Simulation summary

formula; space group; case; method; remark; result
Heusler MnIr2Al; Fm-3m; -; DFT (r2SCAN); without LO-TO splitting; maximum zone-center phonon frequency (no LO-TO splitting) 317 cm⁻¹
Mo2IrRh; P4/mmm; biaxially strained by +1.6% in the (001) plane; DFT (r2SCAN); -; "lattice parameter along the a axis 3.939 angstrom; lattice parameter c 3.843 angstrom; volumetric mass density 13.56 g/cm³; mean nearest-neighbour (NN) spacing 2.751 angstrom; shortest Mo–neighbor distance in the first coordination shell 2.751 angstrom; distance from molybdenum to the furthest atom in its first coordination sphere 2.785 angstrom"